Computed values

DFT (r2SCAN) gives a hafnium-for-lanthanum substitution in orthorhombic lanthanum tantalate (1-in-4 replacement) a lattice parameter along the a axis of 3.837 Å, a b of 14.97 Å, a c of 5.511 Å, a ⟨d⟩ from the doped site to its 9 NNs of 2.522 Å and a change in cell volume per atom of -3.669 %. DFT (r2SCAN) gives a sulfur-for-tellurium substitution in tetragonal Cu2HgSnTe4 (I-42m) (1-in-16 replacement) a lattice parameter along the a axis of 6.225 Å, a c of 12.25 Å, a ⟨d⟩ from the doped site to its 4 NNs of 2.455 Å and a change in cell volume per atom of -2.010 %.